DFT results

formula & space group & system & theory & remark & isotropic part of the ¹³⁹La hyperfine tensor [MHz] & ¹³⁹La dipolar hyperfine term A_dip (A∥ = A_iso + 2A_dip) [MHz] \\
\hline
hexagonal La2O3 & P-3m1 & La-site Fe (Fe_La), charge +1, spin 3, about Cs symmetry, nucleus: La with 7 O at 2.31 to 2.68 Å, 5.97 Å from the atom with the most spin & r²SCAN on HSE06 geometries & hardly checked against measurements for such a metal; the isotropic part lacks core polarization & 0.28 & 4.70 \\